Simulation summary

amorphous InGaZnO4 of low density (5.53 g/cm³), O atom (neighbours In at 2.13 Å (which has 4 O), In at 2.21 Å (4 O), In at 2.28 Å (5 O), In at 2.29 Å (6 O); 3.08 Å from the defect) at an O vacancy (charge +1; the missing O was bonded to 4 In; nearest metals In at 2.2 Å, In at 2.3 Å, In at 2.5 Å, In at 2.5 Å and Ga at 3.5 Å)
functional: LAK on r²SCAN geometries
remark: a learned potential made the glass; this form is never the stable one in HSE06
spin-up minus spin-down s-electron count in the atomic PAW sphere: 0.011 electrons
np↑ − np↓ within the atomic PAW sphere: 0.090 electrons